Calculated properties

compound  symmetry  case  functional  remark  result
bare Ru(0001) surface  -  etch step HBr(g) → Br (on 3 Ru) + H (on 3 Ru) (HBr breaking its H-Br bond), 1.01 nm² cell  r²SCAN+rVV10  not checked against measurements; no saddle was found  activation energy from the initial state 0.00 eV
the gas-phase dissociation AlCl2(dmae) → AlCl2 + dmae  -  dmae: 2-dimethylaminoethoxo  PBE0-D3(BJ)//ωB97X-D3(BJ)  not checked against measurements  0 K bond dissociation energy 5.80 eV
amorphous InGaZnO4 of low density (5.53 g/cm³)  -  O atom (bonded to 3 In and 1 Zn; 3.05 Å from the defect) at an O vacancy holding one H (charge +1; as H on metal; the missing O was bonded to 3 In and 1 Ga; nearest metals Ga at 1.9 Å, In at 2.3 Å, In at 2.4 Å, In at 2.5 Å and In at 3.0 Å)  LAK on r²SCAN geometries  such values missed their lab check; a learned potential made the glass  ¹⁷O NMR quadrupolar coupling parameter C_Q -1.15 MHz
the product complex of the gas-phase ligand exchange ScBr3 + AlCl3 → ScBr2Cl + AlBrCl2  -  singlet  ωB97M-V//ωB97X-D3(BJ)  not checked against measurements  H − H(separated reactants) at 298 K -158.7 kJ mol⁻¹
amorphous SiBCN (hydrogen content 8 at.%, cell composition Si28B24N54C8H10)  -  reaction B-N + H2 → B-H + H-N of one molecule with one B-N bond, at one 1.46 Å bond picked as typical, with the attacked B bonded to 2 N and 1 C, and the leaving N to 2 B and 1 Si at angles of 113° and 137° to the bond, before the molecule comes  r²SCAN+rVV10  the glass is a bond-switching model  Bader charge on the attacked B atom 2.10 e; Bader charge on the leaving N atom -2.26 e
cubic O3SrTi  -  ruthenium interstitial (Ru_i)  DD-RSH-CAM  a lower state may be missing; a charge may not be stable; this method missed its lab check on levels  emission linewidth at 300 K for hole capture by the +2 charge state 0.74 eV
the gas-phase ion-pair formation e⁻ + GaCl3(OMe2) → GaCl2(OMe2)⁺ + Cl⁻ + e⁻  -  -  ωB97M-V//ωB97X-D3(BJ)  not checked against measurements  thermochemical reaction threshold ΔE(0 K) 7.41 eV
HCl on fluorinated r-SnO2(110) with terminal and bridging F densities of 4.7 and 4.7 nm⁻²  -  coverage 0.78 per nm², intact  r²SCAN+rVV10  -  net charge of the adsorbed species by Bader partitioning 0.03 e; adsorption-induced vacuum level shift 0.05 eV
non-crystalline GeS2  -  one He atom, at one cell's lowest site, centred 3.29 Å from the nearest atom of the undisturbed glass, closest contact He to S 3.29 Å, at rest  r²SCAN+rVV10  a learned potential made the glass  helium partial charge from Bader analysis -0.01 e; maximum atomic displacement of the glass 0.03 Å; strain energy of the glass network 0.00 eV
AlCpCl adsorbed on Al/Co-terminated CoAl(110)  -  -  rev-vdW-DF2  -  Al-Cl bond length of the adsorbed species 2.14 Å
Se on S's site in free-standing monolayer 2H-MoS2  -  -  rev-vdW-DF2  -  preferred charge state when the Fermi level lies at the middle of the band gap 0.00 e
Ge–Si bond oxidation by peracetic acid in water (GeH(SiH3)2–SiH3 cluster model of SiGe)  -  3 further explicit waters, etchant at 1 mol/L, one-step oxidation  r²SCAN-D4/SMD//B3LYP-D4  this method missed its lab check; the change with temperature is unreliable; ωB97M-V's barriers for Ge and SiGe are far above those from measured etch rates  per-bond log10 TST rate (rate in s⁻¹) for 1 M etchant at T = 80 °C 0.6
layered hexagonal (held flat) AlN with Sc on 25% of the cation sites  -  clamped to the wurtzite phase's (0001) plane at +2% biaxial strain, one quasi-random Al36Sc12N48 cell  HSE06 on r²SCAN+rVV10 geometries  this method missed its lab check  computed electronic band gap (counting any defect levels) 2.85 eV
Cu  Fm-3m, No. 225  Cu-site Pd at the energy barrier top for 1/6[11-2] shear on (111)  PBEsol on r²SCAN geometries  not checked against measurements  segregation energy at the site closest to the fault plane (negative = bound) -0.030 eV
monoclinic HfO2  P2_1/c, No. 14  hydrogen–hydrogen defect pair (H_i–H_i), charge -1, spin 1/2, about Ci symmetry  DD-PBE0 on HSE06 geometries  this charge is never the stable one  total net spin on hydrogen atoms 0.42 electrons; total net spin on hafnium atoms 0.37 electrons; total net spin on oxygen atoms 0.21 electrons
electron-attachment-induced cleavage of vapor-phase AgCl(N2) into neutral Ag(N2) and the atomic chlorine anion  -  -  B2GP-PLYP-D3(BJ)//ωB97X-D3(BJ)  not checked against measurements; a ligand is only loosely held, with no true bond  thermochemical reaction threshold ΔE(0 K) 0.13 eV